Ag3TlHfS4 in P-43m by WC => orientationally averaged effective hole mass (harmonic average) 0.788 m0